Computed values

near-interface Si vacancy at SiO2 on Si(001) (model 3), 3.4 Å into the Si from interface 1, at a site bonded to 4 Si by HISS (remark: one site in one model; shallow levels aren't counted; a nearby site is lower; a lower state of another sort isn't counted; includes a wider rearrangement of the stack) => equilibrium trap charge state with E_F at E_v of Si 0.00 e, equilibrium charge state at E_F = E_C in Si -1 e